(-111) face of bare monoclinic ZrO2, ordered monolayer of C6H6O (R-OH → RO* + H*, R = phenyl, H* on a surface anion), packing density 4.51 molecules/nm², 2 per supercell by BEEF-vdW on rev-vdW-DF2 geometries (remark: not checked against measurements) → reaction energy per molecule relative to the uncoated surface and gas-phase molecules (negative = favorable) -1.11 eV